Calculated properties

PBEsol ΔSCF on r2SCAN+rVV10 geometries run on pristine Cu(100), surface Cu atom (bonded to H and 8 Cu; level with the adsorbate-free surface's top heavy atom; one of 4 alike) beside the adsorbed product of the step H2O → OH* + H* (H2O dissociates at a bond to H), adsorption density 0.99 nm⁻² (remark: the product may have lower forms) finished: EB(Cu 2p3/2) (EF = 0, calibrated to one experimental line) = 932.63 eV, copper 2p3/2 core-electron binding energy shift (ΔCEBE) from the same level in the substrate = -0.18 eV